formula & symmetry & case & method & remark & ionization potential [eV] & measured \\
\hline
In3PAs2 & I-4m2 & (100) surface, 6.4 Å film & GGA-PBEsol & - & 5.0 & - \\
GeBi2SeTe3 & R3m, #160 & two-dimensional structure, 1 layer & rev-vdW-DF2 & doubtful & 4.8 & - \\
antimony trisulfide & - & two-dimensional structure & HSE03 & - & 6.4 & - \\
MgAl2N2 & R-3m & (11-20) surface, 7.6 Å film & HSE06 hybrid DFT & - & 4.3 & - \\
2H-indium arsenide & - & (10-10) facet, 3.7 Å film & GGA-PBEsol & - & 5.1 & InAs (F-43m): ionisation energy 5.42 eV \\
pyrite-type palladium diselenide & - & (110) facet, 4.5 Å film & r2SCAN meta-GGA & - & 5.3 & - \\
Sn3SSe5 & Cm, #8 & two-dimensional structure, 4 layers & PBE+D3(BJ) & doubtful & 5.8 & - \\
SiC & - & sheet & revTPSS & - & 5.1 & - \\
sodium selenide & - & (110)-oriented film, about 10 Å thick, with Li for the outermost Na & GGA-PBE & - & 5.2 & - \\
ordered Ge0.5Si0.5P & Cm, #8 & two-dimensional structure, 1 layer & PBE+D3 & doubtful & 5.5 & - \\
ordered AlP0.8As0.2 & Imm2, #44 & (100) facet, 3.9 Å film & PBE+D3(BJ) & - & 6.0 & - \\
SnZnSe2 & R3m & sheet, 1 layer & r²SCAN+D3(BJ) & doubtful & 6.5 & - \\
gallium arsenide & - & (110) facet, 4.1 Å film & GGA-PBE & - & 5.2 & ionisation energy 5.5 eV (zinc blende, single crystal, (110) face, cleaved in UHV) \\
In2AlAs2Sb & Imm2, #44 & (100) facet, 4.3 Å film & DFT-LDA & - & 5.3 & - \\
wurtzite ZnSe & P63mc & (10-10) surface, 14.0 Å film & HSE06@PBE & - & 6.3 & ZnSe (F-43m): ionisation energy 6.7 eV (approximate value) \\
ordered Zr0.5Ti0.5O2 & P2/c, #13 & (001) facet, 12.7 Å film & r2SCAN meta-GGA & - & 6.4 & - \\